* monoclinic Cu2Ga2TeSe3 (No. 5): r2SCAN formation energy per atom -0.5 eV/atom
* rhombohedral PdTi8As4Te8 (No. 160): r2SCAN formation energy per atom -0.8 eV/atom